First-principles data

KLaS2 [R-3m], -3% uniaxial strain along [1-100] | SOGGA | strain-induced change in total energy: 5.397 meV per atom | σ (uniaxial, tension positive): -1.973 GPa
GaInAg2Se2Te2 [C2], +2% biaxial strain parallel to (001) | r2SCAN | strain-induced change in total energy: 5.376 meV per atom | mean in-plane stress (negative in compression): 1.458 GPa
In2LiNaTe4 [I-4], +1.5% shear deformation between [001] and [100] | PBEsol+D3(BJ) | strain-induced change in total energy: 0.189 meV per atom | τ: 0.117 GPa
Al2In4NSbAs4 [Pm], uniaxial strain ε = +1.5% along [100] | PBE0-1/3 | strain-induced change in total energy: 1.587 meV per atom | σ (uniaxial, tension positive): 1.333 GPa
CdMgSSe [P3m1], -1% biaxial strain parallel to (0001) | r2SCAN | strain-induced change in total energy: 1.619 meV per atom | mean in-plane stress (negative in compression): -0.927 GPa
PtLaSbO6 [P312], +1.6% (0001) biaxial strain, out-of-plane dimension fixed | MACE-MPA-0 (machine-learned potential) | strain-induced change in total energy: 7.049 meV per atom | mean in-plane stress (negative in compression): 4.805 GPa
Cd3MgSeTe3 [Pmm2], uniaxial strain ε = +1% along [010] | optPBE-vdW | strain-induced change in total energy: 0.358 meV per atom | σ (uniaxial, tension positive): 0.366 GPa
Ag5MgSr [I-4m2], uniaxial strain ε = +1.5% along [001] | PET-OMAD-S (machine-learned potential) | strain-induced change in total energy: 1.431 meV per atom | σ (uniaxial, tension positive): 1.492 GPa
Al3B2As5 [R3m], +1.2% biaxial strain in the (10-10) plane | PET-OMat-S (machine-learned potential) | strain-induced change in total energy: 2.993 meV per atom | mean in-plane stress (negative in compression): 2.038 GPa
NiAs-type BaO, +2% (10-10) biaxial strain, out-of-plane dimension fixed | PBEsol | strain-induced change in total energy: 7.990 meV per atom | mean in-plane stress (negative in compression): 3.316 GPa
ZnCu2GeTe4 [I-42m], uniaxial strain ε = -4.5% along [110] | MACE-MPA-0 (machine-learned potential) | strain-induced change in total energy: 8.922 meV per atom | σ (uniaxial, tension positive): -2.206 GPa
La6MoO12 [R-3], +1.5% biaxial strain in the (10-10) plane, other dimensions held | MACE-MPA-0 (machine-learned potential) | strain-induced change in total energy: 5.733 meV per atom | mean in-plane stress (negative in compression): 3.614 GPa
MgSiO3 post-perovskite, +2.25% shear deformation between [010] and [100] | PBEsol+D3(BJ) | strain-induced change in total energy: 1.419 meV per atom | τ: 2.544 GPa
WO3 [P-42_1m], -0.75% biaxial strain parallel to (100) | PET-OMat-S (machine-learned potential) (remark: doubtful) | strain-induced change in total energy: 1.873 meV per atom | mean in-plane stress (negative in compression): -2.784 GPa
Zn4SeS2Te [Cm], uniaxial strain ε = +1.2% along [100] | PET-OMat-S (machine-learned potential) | strain-induced change in total energy: 0.694 meV per atom | σ (uniaxial, tension positive): 0.822 GPa
B4P3Sb [Amm2], uniaxial strain ε = +1.5% along [001] | GFN1-xTB (tight binding) | strain-induced change in total energy: 2.078 meV per atom | σ (uniaxial, tension positive): 3.418 GPa